Crystal & Symmetry & Case & Theory & Remark & Formation enthalpy [eV] \\
\hline
NbSiP & P4/nmm & neutral Si vacancy, 24-atom cell, from the pure elements & SevenNet-l3i5 (machine-learned potential) & - & 1.99 \\
Zn2STe & P3m1 & neutral S vacancy, 36-atom cell, from the pure elements & DFT-PBEsol & - & 3.45 \\
SnPt$_2$Te$_6$ & P$\bar{3}$m1 & neutral Sn vacancy defect (VSn), 36-atom host supercell, chemical potentials taken from the elemental phases & PET-MAD-S 1.6 (machine-learned potential) & - & 2.34 \\
SnSi$_5$C$_6$ & C2 & neutral C-on-Si antisite defect (CSi) (site 1 of 3), 36-atom host supercell, chemical potentials taken from the elemental phases & r2SCAN+rVV10 & doubtful: it includes the strain energy of another functional's geometry & 4.41 \\
W2MoGeSi5 & Fmm2 & neutral Si vacancy (next to 3 Ge, 3 Mo, 2 Si and 2 W), 27-atom cell, from the pure elements & DFT (LDA) & - & 2.55 \\
BaTiO3 & Pm & neutral O vacancy (next to 2 Ti), under -1% of biaxial strain in the (001) plane, 30-atom cell, from the pure elements & WC & doubtful: it includes the strain energy of another functional's geometry & 5.75 \\
spinel ZnIn2O4 & Fd-3m & neutral Zn vacancy, 28-atom cell, from the pure elements & DFT (LDA) & doubtful: it includes the strain energy of another functional's geometry & 7.02 \\
ZnAl2S4 & Fd-3m & neutral O interstitial, 28-atom cell, from the pure elements & DFT-PBEsol & - & -0.70 \\
NbSSe & - & neutral Nb vacancy defect (VNb) in a sheet, 36-atom host supercell, chemical potentials taken from the elemental phases & PET-MAD-S 1.6 (machine-learned potential) & - & 5.23 \\
CuGa2SiN4 & P-6m2 & neutral N vacancy (next to 3 Cu), 32-atom cell, from the pure elements & DFT-PBE & doubtful: the cell isn't fully relaxed & -0.63 \\
cuprous sulfate & Fddd & neutral O vacancy defect (VO), 28-atom host supercell, chemical potentials taken from the elemental phases & rVV10 & - & 2.50 \\
ordered W$_{0.5}$Mo$_{0.5}$Ge$_{0.25}$Si$_{1.75}$ & Pm & neutral Ge-on-Mo antisite defect (GeMo) (site 2 of 2), 24-atom host supercell, chemical potentials taken from the elemental phases & BLYP & doubtful: it includes the strain energy of another functional's geometry & 6.05 \\
hexagonal-diamond germanium & P6$_3$/mmc & neutral Cu in an interstitial position (Cu$_{\mathrm{i}}$), 48-atom host supercell, chemical potentials taken from the elemental phases & PET-OMat-S (machine-learned potential) & - & 1.47 \\
Zr$_2$CN & P4/mmm & neutral Zr vacancy defect (VZr) (next to 2 C and 4 N), 32-atom host supercell, chemical potentials taken from the elemental phases & PET-OMAD-S (machine-learned potential) & - & 5.44 \\
orthorhombic silicon disulfide & Ibam & neutral S vacancy defect (VS), 36-atom supercell, S-rich conditions & DFT (LDA) & doubtful: it includes the strain energy of another functional's geometry & 2.50 \\
NaCl-type yttrium arsenide & - & neutral interstitial Y (Y$_{\mathrm{i}}$), 32-atom supercell, Y-rich conditions & LAK & doubtful: it includes the strain energy of another functional's geometry & 5.71 \\